First-principles data

1. N at the Σ3 (112)[1-10] symmetric tilt grain boundary (coherent twin) in bcc Mo, interstitial, 1.37 solute atoms per nm²: DFT-r2SCAN shortest N-Mo distance 2.02 Å, Bader charge of the N solute -1.55 e, expansion normal to the boundary, relative to the clean one 0.06 Å